Calculations on the Mg–Ti complex (Mg_Si–Ti_Si) in 4H-silicon carbide (4H polytype, charge -2, C1 symmetry) with RPBE at r²SCAN's lattice yield a mean distance from Mg to 4 C neighbours (for the defect's Mg) of 2.081 Å.